First-principles data

According to r²SCAN+rVV10, ZnAl6As4Se4 (F-43m, no. 216) has a ΔH_f of -0.75 eV/atom.
According to r²SCAN+rVV10, Li4CdGe2Te2Se5 (Cc, no. 9) has a ΔH_f of -0.80 eV/atom.
At the DFT-r2SCAN level, CaPtIn2 (Cmcm, no. 63) shows a ΔH_f of -0.82 eV/atom.
At the DFT-r2SCAN level, MgHfTiRu3 (P3m1, no. 156) shows a ΔH_f of -0.54 eV/atom.
According to r²SCANh, alpha-PbO2-type germanium(IV) oxide has a ΔH_f of -1.80 eV/atom. When GeO2 (phase not stated) is measured, the formation enthalpy is -551 kJ/mol, or -1.9 eV/atom (298 K).
At the DFT-r2SCAN level, Sr4SnSe2S3 (Imm2, no. 44) shows a ΔH_f of -2.00 eV/atom.
At the DFT-r2SCAN level, HfTi2C2Bi (P6_3/mmc, no. 194) shows a ΔH_f of -0.78 eV/atom.
According to DFT-r2SCAN, Sc2Hf2C3N (R-3m, no. 166) has a ΔH_f of -1.17 eV/atom.
According to r²SCAN+U, magnesium tellurite (Pnma, no. 62) has a ΔH_f of -1.94 eV/atom.
At the r²SCAN+rVV10 level, Cs10Si4Te3 (P-42m, no. 111) shows a ΔH_f of -0.72 eV/atom.
According to DFT-r2SCAN, dimolybdenum phosphide (Pnnm, no. 58) has a ΔH_f of -0.41 eV/atom.
At the DFT-HSE06 level, Ca5Ga6V4O24 (I4122) shows a ΔH_f of -2.51 eV/atom.
According to DFT-r2SCAN, Ni3Al2Si3 (R3m, no. 160) has a ΔH_f of -0.51 eV/atom.
According to DFT-r2SCAN, Na4Mg4RuBi3 (P-1) has a ΔH_f of -0.17 eV/atom.
At the r²SCAN+rVV10 level, BaFe2Se3 (Pm, no. 6) shows a ΔH_f of -1.09 eV/atom.
At the DFT-r2SCAN level, YSnNbO6 (P2_1/c, no. 14) shows a ΔH_f of -2.88 eV/atom.
According to DFT-r2SCAN, Ag2Ge2O7 (C2/c) has a ΔH_f of -0.87 eV/atom.
According to DFT-r2SCAN, BeSiAs2 (P-4m2, no. 115) has a ΔH_f of -0.29 eV/atom.
According to r²SCANh, Ag16Hg7PdGe8S32 (P1, no. 1) has a ΔH_f of -0.32 eV/atom.
At the DFT-r2SCAN level, Z-phase CrNbN shows a ΔH_f of -0.82 eV/atom.
According to r²SCAN+rVV10, GaSb3O6(PO4)2 (R-3m, no. 166) has a ΔH_f of -1.87 eV/atom.
According to r²SCAN+D4, Sc3Ta2S10 (C2/m) has a ΔH_f of -1.56 eV/atom.
At the DFT-r2SCAN level, Mn2Co3Ga (Cmmm, no. 65) shows a ΔH_f of -0.17 eV/atom.
According to DFT (LDA), IrPd11Au4Sn10Sb6 (P-3m1, no. 164) has a ΔH_f of -0.41 eV/atom.